Computed values

## Ba2BiSbO6 (space group R-3), start: r²SCAN
GW (G₀W₀@r2SCAN) results
theoretical bandgap: 3.29 eV

## tetragonal ZnSe2 (space group P-421m)
HSE06 results
theoretical bandgap: 2.31 eV

## triclinic Cs8NiAu8I15Br8 (space group P1)
HSE06 results
theoretical bandgap: 0.00 eV

## Ag2HgSiSe4 (space group I-42m)
HSE06 with spin-orbit coupling results
theoretical bandgap: 0.91 eV

## monoclinic Cu2HfSe3 (space group C2/m)
an optimally tuned hybrid with spin-orbit coupling results
theoretical bandgap: 1.37 eV

## FeAsTe (space group P21/c)
HSE06 results
theoretical bandgap: 1.53 eV

## GdMoO5 (space group P21/c)
HSE06 results
theoretical bandgap: 3.76 eV

## triclinic Sr7LuZr8(BO3)16 (space group P1)
r2SCAN0 results
theoretical bandgap: 2.05 eV

## triclinic BC18O2F15 (space group P-1)
HSE06 results
theoretical bandgap: 4.81 eV

## monoclinic CdAl2Br8 (space group Pc)
HSE06 results
theoretical bandgap: 4.41 eV

## TaIn31Sn16S16 (space group P1)
HSE06 results
theoretical bandgap: 0.26 eV

## monoclinic Mg2Sn2As3P (space group C2)
HSE06 results
theoretical bandgap: 1.49 eV